Calculated properties

HfO2 [Pca21], Sr on Hf's site next to interstitial H, charge -3, C1 symmetry / HSE06 at r2SCAN's lattice / average distance between the defect H atom and 2 neighboring Hf atoms: 2.024 Å